{"formula": "cubic AlAs₈Ga₇", "sg": "F-43m, No. 216", "case": "Rh substituting for Al (RhAl), ordered alloy, under the most favorable growth conditions for the defect, Δμ_Rh = -1.3 eV and Δμ_Al = -1.03 eV relative to the elemental phases", "xc": "r²SCAN with HSE06 band edges", "remark": "a lower state may be missing; not checked against measurements", "ΔEf(q = +1) with the Fermi energy at the VBM [eV]": 2.04, "ΔEf(q = 0) with the Fermi energy at the VBM [eV]": 2.62, "formation energy (EF = Eg/2) [eV]": 2.62}